DFT results

formula & case & functional & remark & result \\
\hline
reaction Ru(cymene)(tmm)* → Ru(tmm)* + cymene* on Ru(0001) & cymene: p-cymene, tmm: trimethylenemethane & harmonic transition-state theory on optB88-vdW//rev-vdW-DF2 & the same calculation in rev-vdW-DF2 missed its lab check on barriers; DFT didn't follow the whole path; the saddle is mainly another motion than the bond's breaking & log10 k_fwd (s⁻¹) at 200 °C 4.0; log10 k_fwd (s⁻¹) at 300 °C 5.6; log10 k_fwd (s⁻¹) at 400 °C 6.6; log10 of the reverse rate constant in s⁻¹ at 300 °C, per site at unit coverages -18.5; log10 of the reaction probability per gas-surface collision at 300 °C 0.0 \\
CHOH* dissociation to HCO* + H* at the (321) surface of molybdenum & - & harmonic transition-state theory on r²SCAN+rVV10//rev-vdW-DF2 & the same calculation in rev-vdW-DF2 missed its lab check on barriers & log10 k_fwd (s⁻¹) at 200 °C 9.6; log10 k_fwd (s⁻¹) at 300 °C 10.3; log10 k_fwd (s⁻¹) at 400 °C 10.7; log10 of the reverse rate constant in s⁻¹ at 300 °C, per site at unit coverages -5.8 \\